Computed values

Calculations on Ti₂MoPb (P4/mmm) with r2SCAN yield an energy of formation of -0.15 eV per atom.